Calculated properties

Q: What does r2SCAN+D4 give for Hf8Te7 (I4mm)?
A: The ρ$_{calc}$ is 9.58 g/cm³, the signed distance to the hull of all other phases (positive above) is 110 meV atom⁻¹ and the DOS(E$_F$) is 0.71 per eV per atom.

Q: What does DFT-r2SCAN give for Fe6CoPd3 (C2/m)?
A: The ρ$_{calc}$ is 9.19 g/cm³, the crystal binding energy relative to isolated atoms is 4.56 eV per atom and the DOS(E$_F$) is 0.607 per eV per atom.